We ran HSE on Tl3PS4 [I-43m] and found that its ΔH_f is -0.4 eV per atom.